Computed values

HSE06 predicts that substitutional I on the Se site in a sheet of Sn2S3Se (sublattice concentration 1/6) (remark: doubtful: it includes the strain energy of another functional's geometry) has a substitution energy E_sub of 0.6 eV.
AM05 predicts that substitutional Re on the Nb site in Cr3Si-type Nb3Al (sublattice concentration 1/24) (remark: doubtful: it includes the strain energy of another functional's geometry) has a substitution energy E_sub of -0.2 eV.